Q: What does HISS give for RhAu3Cu4 (I4/mmm)?
A: The single-crystal elastic constant C33 is 158.6 GPa, the single-crystal elastic constant C44 is 82.65 GPa, the Poisson's ratio (Voigt–Reuss–Hill average) is 0.367, the polycrystalline P-wave velocity is 3.902 km s⁻¹, the polycrystalline shear wave velocity is 1.787 km s⁻¹ and the elastic-constant Debye temperature T_D is 247.7 K.

Q: What does HSE06+D3 give for SrIn2O4 (R-3m)?
A: The single-crystal elastic constant C33 is 223.8 GPa, the single-crystal elastic constant C44 is 40.58 GPa and the Poisson's ratio (Voigt–Reuss–Hill average) is 0.351.

Task: estimate the HSE06 hybrid DFT result for NbMoAl6 (P4/mmm).
Answer: single-crystal elastic constant C33 285.3 GPa, single-crystal elastic constant C44 108.1 GPa, Poisson's ratio (Voigt–Reuss–Hill average) 0.228, polycrystalline P-wave velocity 7.549 km s⁻¹, polycrystalline shear wave velocity 4.479 km s⁻¹ and elastic-constant Debye temperature T_D 595.4 K

Q: What does r2SCAN meta-GGA give for Sc2Ag2Cu2InSn (P-4m2)?
A: The single-crystal elastic constant C33 is 125.3 GPa, the single-crystal elastic constant C44 is 61.65 GPa, the Poisson's ratio (Voigt–Reuss–Hill average) is 0.349 and the polycrystalline P-wave velocity is 4.352 km s⁻¹.

Task: estimate the DFT (PBEsol) result for BaMgAg2Al (I-4m2).
Answer: single-crystal elastic constant C33 61.61 GPa, single-crystal elastic constant C44 23.17 GPa, Poisson's ratio (Voigt–Reuss–Hill average) 0.365, polycrystalline P-wave velocity 3.512 km s⁻¹, polycrystalline shear wave velocity 1.621 km s⁻¹ and elastic-constant Debye temperature T_D 188.1 K

Q: What does HSE06 hybrid DFT give for AgCd2AlS4 (I-42m)?
A: The single-crystal elastic constant C33 is 75.16 GPa, the single-crystal elastic constant C44 is 28.43 GPa, the Poisson's ratio (Voigt–Reuss–Hill average) is 0.353, the polycrystalline P-wave velocity is 4.544 km s⁻¹, the polycrystalline shear wave velocity is 2.164 km s⁻¹ and the elastic-constant Debye temperature T_D is 253.3 K.

Task: estimate the r2SCAN meta-GGA result for SrCdO2 (P4/mmm).
Answer: single-crystal elastic constant C33 218.3 GPa, single-crystal elastic constant C44 56.05 GPa, Poisson's ratio (Voigt–Reuss–Hill average) 0.273, polycrystalline P-wave velocity 5.526 km s⁻¹, polycrystalline shear wave velocity 3.090 km s⁻¹ and elastic-constant Debye temperature T_D 413.5 K

Task: estimate the HISS result for Ca6SiGeO2 (P4/mmm).
Answer: single-crystal elastic constant C33 143.5 GPa, single-crystal elastic constant C44 57.61 GPa, Poisson's ratio (Voigt–Reuss–Hill average) 0.161, polycrystalline P-wave velocity 6.926 km s⁻¹, polycrystalline shear wave velocity 4.404 km s⁻¹ and elastic-constant Debye temperature T_D 524.4 K

Q: What does DFT (PBEsol) give for YWN3 (R3c)?
A: The single-crystal elastic constant C33 is 229.8 GPa, the single-crystal elastic constant C44 is 37.52 GPa, the Poisson's ratio (Voigt–Reuss–Hill average) is 0.382, the polycrystalline P-wave velocity is 5.545 km s⁻¹, the polycrystalline shear wave velocity is 2.427 km s⁻¹ and the elastic-constant Debye temperature T_D is 356.4 K.

Task: estimate the HSE06 hybrid DFT result for RbK2Cu3Sb2 (R-3m) (lattice fixed to that of RbK2Cu3As2).
Answer: single-crystal elastic constant C33 65.81 GPa, single-crystal elastic constant C44 20.14 GPa, Poisson's ratio (Voigt–Reuss–Hill average) 0.310, polycrystalline P-wave velocity 3.487 km s⁻¹, polycrystalline shear wave velocity 1.830 km s⁻¹ and elastic-constant Debye temperature T_D 205.8 K

Q: What does DFT (PBEsol) give for La2RhIn4Pb2 (I4/mmm) (lattice fixed to that of La2RhIn4Ge2)?
A: The single-crystal elastic constant C33 is 199.5 GPa, the single-crystal elastic constant C44 is 16.59 GPa, the Poisson's ratio (Voigt–Reuss–Hill average) is 0.352, the polycrystalline P-wave velocity is 3.989 km s⁻¹, the polycrystalline shear wave velocity is 1.907 km s⁻¹ and the elastic-constant Debye temperature T_D is 222.6 K.

Task: estimate the HSE06 hybrid DFT result for InGa2AlP4 (P-42m).
Answer: single-crystal elastic constant C33 130.7 GPa, single-crystal elastic constant C44 62.51 GPa, Poisson's ratio (Voigt–Reuss–Hill average) 0.254, Vickers hardness H_V from an empirical formula 7.386 GPa, polycrystalline P-wave velocity 6.173 km s⁻¹ and polycrystalline shear wave velocity 3.545 km s⁻¹

Q: What does r2SCAN meta-GGA give for La4Zn3 (R-3)?
A: The single-crystal elastic constant C33 is 70.41 GPa, the single-crystal elastic constant C44 is 12.07 GPa, the Poisson's ratio (Voigt–Reuss–Hill average) is 0.352, the polycrystalline P-wave velocity is 3.087 km s⁻¹, the polycrystalline shear wave velocity is 1.474 km s⁻¹ and the elastic-constant Debye temperature T_D is 163.8 K.

Task: estimate the DFT (PBEsol) result for Rb3NbO8 (I-42m).
Answer: single-crystal elastic constant C33 42.17 GPa, single-crystal elastic constant C44 10.15 GPa, Poisson's ratio (Voigt–Reuss–Hill average) 0.304, polycrystalline P-wave velocity 3.558 km s⁻¹, polycrystalline shear wave velocity 1.888 km s⁻¹ and elastic-constant Debye temperature T_D 246.7 K

Task: estimate the AM05 result for CsLi2Br3 (P-4m2).
Answer: single-crystal elastic constant C33 21.46 GPa, single-crystal elastic constant C44 9.23 GPa, Poisson's ratio (Voigt–Reuss–Hill average) 0.296, polycrystalline P-wave velocity 2.739 km s⁻¹, polycrystalline shear wave velocity 1.474 km s⁻¹ and elastic-constant Debye temperature T_D 156.1 K

Task: estimate the r2SCAN meta-GGA result for Ti2MnPt2CuIn2 (P-4m2) (on the lattice of Ti2MnPt2CuAl2).
Answer: single-crystal elastic constant C33 325.6 GPa, single-crystal elastic constant C44 141.1 GPa, Poisson's ratio (Voigt–Reuss–Hill average) 0.365, polycrystalline P-wave velocity 5.622 km s⁻¹, polycrystalline shear wave velocity 2.589 km s⁻¹ and elastic-constant Debye temperature T_D 360.6 K

Task: estimate the r2SCAN meta-GGA result for NbAg4 (I4/m).
Answer: single-crystal elastic constant C33 156.3 GPa, single-crystal elastic constant C44 47.75 GPa, Poisson's ratio (Voigt–Reuss–Hill average) 0.381, polycrystalline P-wave velocity 4.133 km s⁻¹, polycrystalline shear wave velocity 1.810 km s⁻¹ and elastic-constant Debye temperature T_D 235.5 K

Q: What does r2SCAN meta-GGA give for V3AlN2 (P6_3/mmc)?
A: The single-crystal elastic constant C33 is 416.2 GPa, the single-crystal elastic constant C44 is 140.1 GPa, the Poisson's ratio (Voigt–Reuss–Hill average) is 0.247, the polycrystalline P-wave velocity is 8.663 km s⁻¹, the polycrystalline shear wave velocity is 5.022 km s⁻¹ and the elastic-constant Debye temperature T_D is 754.9 K.

Task: estimate the DFT (PBEsol) result for AgPtAu6 (I4/mmm) (lattice fixed to that of MgPtAu6).
Answer: single-crystal elastic constant C33 200.8 GPa, single-crystal elastic constant C44 36.17 GPa, Poisson's ratio (Voigt–Reuss–Hill average) 0.426, polycrystalline P-wave velocity 3.433 km s⁻¹, polycrystalline shear wave velocity 1.233 km s⁻¹ and elastic-constant Debye temperature T_D 163.5 K

Q: What does HSE06 hybrid DFT give for La2Ni4P3 (I-4m2)?
A: The single-crystal elastic constant C33 is 231.4 GPa, the single-crystal elastic constant C44 is 65.18 GPa, the Poisson's ratio (Voigt–Reuss–Hill average) is 0.283, the polycrystalline P-wave velocity is 5.725 km s⁻¹, the polycrystalline shear wave velocity is 3.148 km s⁻¹ and the elastic-constant Debye temperature T_D is 412.9 K.

Q: What does r2SCAN meta-GGA give for Sc4CuAuAg6 (I4mm)?
A: The single-crystal elastic constant C33 is 179.7 GPa, the single-crystal elastic constant C44 is 48.20 GPa, the Poisson's ratio (Voigt–Reuss–Hill average) is 0.325, the polycrystalline P-wave velocity is 4.362 km s⁻¹, the polycrystalline shear wave velocity is 2.221 km s⁻¹ and the elastic-constant Debye temperature T_D is 282.2 K.

Q: What does HSE06 hybrid DFT give for Ta4Fe2NiPtSn4 (I-4)?
A: The single-crystal elastic constant C33 is 319.9 GPa, the single-crystal elastic constant C44 is 84.18 GPa, the Poisson's ratio (Voigt–Reuss–Hill average) is 0.291, the polycrystalline P-wave velocity is 5.007 km s⁻¹, the polycrystalline shear wave velocity is 2.717 km s⁻¹ and the elastic-constant Debye temperature T_D is 344.6 K.

Q: What does r2SCAN meta-GGA give for LuNiSi (I4_1md)?
A: The single-crystal elastic constant C33 is 221.6 GPa, the single-crystal elastic constant C44 is 55.52 GPa, the Poisson's ratio (Voigt–Reuss–Hill average) is 0.302, the polycrystalline P-wave velocity is 4.848 km s⁻¹, the polycrystalline shear wave velocity is 2.583 km s⁻¹ and the elastic-constant Debye temperature T_D is 333.9 K.

Q: What does r2SCAN meta-GGA give for Mo4AgGeC2 (P-6m2)?
A: The single-crystal elastic constant C33 is 289.8 GPa, the single-crystal elastic constant C44 is 69.88 GPa, the Poisson's ratio (Voigt–Reuss–Hill average) is 0.327, the polycrystalline P-wave velocity is 5.858 km s⁻¹, the polycrystalline shear wave velocity is 2.971 km s⁻¹ and the elastic-constant Debye temperature T_D is 414.6 K.

Q: What does r2SCAN meta-GGA give for Ca2YO3 (P-3m1)?
A: The single-crystal elastic constant C33 is 238.9 GPa, the single-crystal elastic constant C44 is 95.61 GPa, the Poisson's ratio (Voigt–Reuss–Hill average) is 0.225, the polycrystalline P-wave velocity is 7.543 km s⁻¹, the polycrystalline shear wave velocity is 4.496 km s⁻¹ and the elastic-constant Debye temperature T_D is 618.9 K.

Q: What does DFT (PBEsol) give for CaYLi2Sn2 (P-3m1)?
A: The single-crystal elastic constant C33 is 64.81 GPa, the single-crystal elastic constant C44 is 30.75 GPa, the Poisson's ratio (Voigt–Reuss–Hill average) is 0.186, the polycrystalline P-wave velocity is 4.420 km s⁻¹, the polycrystalline shear wave velocity is 2.745 km s⁻¹ and the elastic-constant Debye temperature T_D is 314.4 K.

Task: estimate the r2SCAN meta-GGA result for Zr6CBi (R-3).
Answer: single-crystal elastic constant C33 187.1 GPa, single-crystal elastic constant C44 53.81 GPa, Poisson's ratio (Voigt–Reuss–Hill average) 0.280, polycrystalline P-wave velocity 4.968 km s⁻¹, polycrystalline shear wave velocity 2.748 km s⁻¹ and elastic-constant Debye temperature T_D 328.2 K

Q: What does DFT (PBEsol) give for KMgBiI6 (P312)?
A: The single-crystal elastic constant C33 is 9.60 GPa, the single-crystal elastic constant C44 is 4.58 GPa, the Poisson's ratio (Voigt–Reuss–Hill average) is 0.323, the polycrystalline P-wave velocity is 1.953 km s⁻¹, the polycrystalline shear wave velocity is 1.000 km s⁻¹ and the elastic-constant Debye temperature T_D is 95.20 K.

Q: What does r2SCAN meta-GGA give for Hf2AuNiCu2In2 (P-4m2)?
A: The single-crystal elastic constant C33 is 173.6 GPa, the single-crystal elastic constant C44 is 82.86 GPa, the Poisson's ratio (Voigt–Reuss–Hill average) is 0.343, the polycrystalline P-wave velocity is 4.185 km s⁻¹, the polycrystalline shear wave velocity is 2.046 km s⁻¹ and the elastic-constant Debye temperature T_D is 268.3 K.

Q: What does DFT (PBEsol) give for BaTeWO6 (P3)?
A: The single-crystal elastic constant C33 is 42.81 GPa, the single-crystal elastic constant C44 is 28.57 GPa, the Poisson's ratio (Voigt–Reuss–Hill average) is 0.326, the polycrystalline P-wave velocity is 3.508 km s⁻¹, the polycrystalline shear wave velocity is 1.781 km s⁻¹ and the elastic-constant Debye temperature T_D is 235.4 K.

Task: estimate the DFT (PBEsol) result for Y6Cu4AgAu (I4/mmm).
Answer: single-crystal elastic constant C33 124.9 GPa, single-crystal elastic constant C44 38.24 GPa, Poisson's ratio (Voigt–Reuss–Hill average) 0.311, polycrystalline P-wave velocity 4.201 km s⁻¹, polycrystalline shear wave velocity 2.200 km s⁻¹ and elastic-constant Debye temperature T_D 265.8 K

Q: What does r2SCAN meta-GGA give for MgSnF6 (R-3)?
A: The single-crystal elastic constant C33 is 93.13 GPa, the single-crystal elastic constant C44 is 49.57 GPa, the polycrystalline P-wave velocity is 4.061 km s⁻¹, the polycrystalline shear wave velocity is 2.801 km s⁻¹ and the elastic-constant Debye temperature T_D is 384.2 K.